Calculated properties

SnGe6Si [Amm2], neutral Ge vacancy (site 3 of 4), 32-atom cell, from the pure elements by HSE06 hybrid DFT (remark: doubtful: it includes the strain energy of another functional's geometry) => formation energy E_f 3.30 eV
MoPd2 (0001) surface [R-3m, rhombohedral], d_slab = 13.5 Å by r2SCAN meta-GGA => E_surf 1.19 J/m^2
AgP2BiSe6 [R-3, rhombohedral], two-dimensional crystal, 2-layer-thick film by PET-OMAD-S+D3(BJ) (machine-learned potential) => cleavage energy E_cl 0.61 J/m^2
pseudowollastonite-type strontium metasilicate by HSEsol => calculated largest energy gap near the Fermi level 6.295 eV, calculated E_gap (HOMO-LUMO) 6.295 eV
LaRhGa5 [P4/mmm] by DFT (PBEsol) => density of states within about 0.4 eV of the Fermi energy 0.348 states/eV per atom
ordered In0.6Al0.4As0.4Sb0.6 [R3m, rhombohedral], Sn incorporated on the Sb sublattice (site 1 of 3), 16.7% Sn doping by DFT (PBEsol) => calculated E_gap (HOMO-LUMO) 0.000 eV
AgAuSn8 [C222] by SCAN (remark: doubtful: it includes the strain energy of another functional's geometry) => formation energy from the elements 0.02 eV atom⁻¹
HfSn2S6, two-dimensional crystal by TM => valence band maximum below the vacuum level 6.95 eV
YScCS (11-20) surface [P6_3mc, hexagonal], d_slab = 3.5 Å by DFT (PBEsol) => calculated band gap 1.27 eV
Ti2NbMo3 [Amm2] by PET-OMat-S (machine-learned potential) => bulk modulus 181 GPa
NbPd5Ag2 [I4/mmm, tetragonal] by r²SCAN+D3(BJ)-ATM => density of states within about 0.4 eV of the Fermi energy 0.438 states/eV per atom
Co3Ni [P6_3/mmc, hexagonal] by DFT (PBEsol) => lattice parameter a 4.916 Å, lattice parameter c 3.969 Å
Cr3CoTe8 [C2/m, monoclinic], two-dimensional crystal, 2-layer-thick film by rVV10 => density of states within about 0.2 eV of the Fermi energy 0.621 states/eV per atom, spin polarization ratio near the Fermi energy 23.79 %, maximum local spin moment 2.739 μ_B
Hf2PdNi3Al2 [P-4m2], Mn substituting for Ni (site 2 of 3), 1 in 12 by r2SCAN meta-GGA => lattice parameter a 4.325 Å, lattice parameter c 6.179 Å, mean dopant–neighbour distance over the 8 closest atoms 2.617 Å, lattice volume change on a per-atom basis -0.034 %
ordered RhIn0.2Al0.8 [P4/mmm, tetragonal] by r2SCAN meta-GGA => formation energy from the elements -1.03 eV atom⁻¹
Cr2TiTa2C5 [R3m, rhombohedral], vanadium incorporated on the Ti sublattice, 1-in-4 replacement by MS-PBEl (remark: not the ground state; doubtful: it includes the strain energy of another functional's geometry) => substitution energy E_sub 1.16 eV